Computed values

oxygen adsorption system on bcc tungsten (110) with one adsorbed atom per cell, surface cell area 114 Å² by r2SCAN (remark: not checked against measurements) → share of surface-reflected electrons that conserve k∥ 0.81, proportion of electrons scattered into another band on reflection 0.14
gaseous SCl, name: sulfur monochloride by ωB97X-D3(BJ) → S partial atomic charge (Hirshfeld) 0.01 e, Cl partial atomic charge (Hirshfeld) -0.01 e, Hirshfeld Nα − Nβ for the S atom 0.82, Hirshfeld Nα − Nβ for the Cl atom 0.18